{"formula": "OH-terminated amorphous SiO2 (4.1 OH nm⁻²)", "case": "band of the bend of OH bonded to Si (mixed with the Si-O stretch of OH bonded to Si; one mode per cell) at the reacting site before the step O-H* + O-Hf(NEtMe)3* → (O)2Hf(NEtMe)2* + HNEtMe (earlier: Hf(NEtMe)4 binds at O-H and loses NEtMe as HNEtMe), cell covering 1.5 square nanometres", "xc": "rev-vdW-DF2", "remark": "such values missed their lab check in r2SCAN+rVV10; one small patch, and a learned potential made the glass", "harmonic frequency [1/cm]": 1035}